Calculated properties

Task: estimate the r2SCAN result for TiCrCu4Al2 (space group P4/mmm).
Answer: plasma frequency ωp 3.29 eV, rms electron group velocity at EF 4.04 ×10⁵ m/s, bulk resistivity × electron mean free path 19.3 ×10⁻¹⁶ Ω m², smallest intraband plasma frequency 2.97 eV, largest intraband plasma frequency 3.86 eV and resistivity × MFP along the best axis 14.4 ×10⁻¹⁶ Ω m²

Task: estimate the r2SCAN result for TiPt5As (space group P4/mmm).
Answer: plasma frequency ωp 2.66 eV, rms electron group velocity at EF 2.42 ×10⁵ m/s, bulk resistivity × electron mean free path 19.0 ×10⁻¹⁶ Ω m², smallest intraband plasma frequency 2.22 eV, largest intraband plasma frequency 2.86 eV and resistivity × MFP along the best axis 16.1 ×10⁻¹⁶ Ω m²

Q: What does r2SCAN give for Ti2Rh6B (space group Fm-3m)?
A: The plasma frequency ωp is 4.57 eV, the rms electron group velocity at EF is 4.41 ×10⁵ m/s and the bulk resistivity × electron mean free path is 11.0 ×10⁻¹⁶ Ω m².

Q: What does r2SCAN give for intermetallic Hf3Co2IrGa3 (space group P-62m, #189)?
A: The plasma frequency ωp is 2.52 eV, the rms electron group velocity at EF is 2.33 ×10⁵ m/s, the bulk resistivity × electron mean free path is 21.0 ×10⁻¹⁶ Ω m², the smallest intraband plasma frequency is 2.29 eV, the largest intraband plasma frequency is 2.94 eV and the resistivity × MFP along the best axis is 16.7 ×10⁻¹⁶ Ω m².

Q: What does r2SCAN give for CrMnP2 (chromium manganese phosphide) (space group P21/m, #11)?
A: The plasma frequency ωp is 2.39 eV, the rms electron group velocity at EF is 2.74 ×10⁵ m/s, the bulk resistivity × electron mean free path is 25.4 ×10⁻¹⁶ Ω m², the smallest intraband plasma frequency is 1.92 eV, the largest intraband plasma frequency is 2.65 eV and the resistivity × MFP along the best axis is 20.9 ×10⁻¹⁶ Ω m².

Q: What does r2SCAN give for YTiMnGe2 (yttrium titanium manganese germanide) (space group I-4m2, #119)?
A: The plasma frequency ωp is 1.83 eV, the rms electron group velocity at EF is 2.26 ×10⁵ m/s, the bulk resistivity × electron mean free path is 37.1 ×10⁻¹⁶ Ω m², the smallest intraband plasma frequency is 1.14 eV, the largest intraband plasma frequency is 2.09 eV and the resistivity × MFP along the best axis is 30.5 ×10⁻¹⁶ Ω m².

Task: estimate the r2SCAN result for intermetallic YZnSn2 (space group P4/mmm, #123).
Answer: plasma frequency ωp 7.10 eV, rms electron group velocity at EF 9.81 ×10⁵ m/s, bulk resistivity × electron mean free path 10.5 ×10⁻¹⁶ Ω m², smallest intraband plasma frequency 6.31 eV, largest intraband plasma frequency 7.46 eV and resistivity × MFP along the best axis 9.67 ×10⁻¹⁶ Ω m²

Task: estimate the r2SCAN result for Mg2VCo5B2 (magnesium vanadium cobalt boride) (space group P4/mbm, #127).
Answer: plasma frequency ωp 2.16 eV, rms electron group velocity at EF 2.73 ×10⁵ m/s, bulk resistivity × electron mean free path 30.9 ×10⁻¹⁶ Ω m², smallest intraband plasma frequency 1.47 eV, largest intraband plasma frequency 3.12 eV and resistivity × MFP along the best axis 15.4 ×10⁻¹⁶ Ω m²

Task: estimate the r2SCAN result for Al2Ti8C3N3 (space group P-3m1, #164).
Answer: plasma frequency ωp 2.17 eV, rms electron group velocity at EF 2.26 ×10⁵ m/s, bulk resistivity × electron mean free path 26.8 ×10⁻¹⁶ Ω m², smallest intraband plasma frequency 1.68 eV, largest intraband plasma frequency 2.38 eV and resistivity × MFP along the best axis 23.0 ×10⁻¹⁶ Ω m²

Q: What does r2SCAN give for intermetallic La2Pd4Al3 (space group Cmce, #64)?
A: The plasma frequency ωp is 2.39 eV, the rms electron group velocity at EF is 2.51 ×10⁵ m/s, the bulk resistivity × electron mean free path is 24.2 ×10⁻¹⁶ Ω m², the smallest intraband plasma frequency is 2.20 eV, the largest intraband plasma frequency is 2.56 eV and the resistivity × MFP along the best axis is 21.4 ×10⁻¹⁶ Ω m².

Q: What does r2SCAN give for intermetallic La2YSn2 (space group P4/mbm, #127)?
A: The plasma frequency ωp is 1.85 eV, the rms electron group velocity at EF is 2.68 ×10⁵ m/s, the bulk resistivity × electron mean free path is 42.7 ×10⁻¹⁶ Ω m², the smallest intraband plasma frequency is 1.34 eV, the largest intraband plasma frequency is 2.07 eV and the resistivity × MFP along the best axis is 36.2 ×10⁻¹⁶ Ω m².

Q: What does r2SCAN give for intermetallic TiFe6Ga (space group Cmmm, #65)?
A: The plasma frequency ωp is 3.87 eV, the rms electron group velocity at EF is 4.26 ×10⁵ m/s, the bulk resistivity × electron mean free path is 15.8 ×10⁻¹⁶ Ω m², the smallest intraband plasma frequency is 3.53 eV, the largest intraband plasma frequency is 4.36 eV and the resistivity × MFP along the best axis is 12.7 ×10⁻¹⁶ Ω m².